Computed values

Calculations on Y₆RuIn₃ in #11 with DFT-r2SCAN yield a closest Y–Ru contact distance of 2.82 Å and a closest Y–In contact distance of 3.09 Å.
Calculations on LaCu₂GaSi in #129 with DFT-r2SCAN yield an interband part of Im ε(ω) at a photon energy of 3 eV of 13 and an interband part of Im ε(ω) at a photon energy of 5 eV of 8.5.
Calculations on ThFe₂Ge₂ in #139 with DFT-r2SCAN yield a ρ of 9.21 g/cc.
With DFT-r2SCAN, we obtain for Ni₂Ga in #12 a stiffness matrix element C46 of -6.5 GPa.